We ran DD-RSH-CAM on the $\mathrm{Au_{i}}$ defect in ordered In$_{0.25}$Al$_{0.75}$P [P$\bar{4}$3m] (atomically ordered alloy) and found that its distance from the Au atom to its nearest neighbour, P (charge +1) is 2.31 Å, its distance from the Au atom to its nearest neighbour, P (charge 0) is 2.30 Å and its distance from the Au atom to its nearest neighbour, P (charge -1) is 2.32 Å.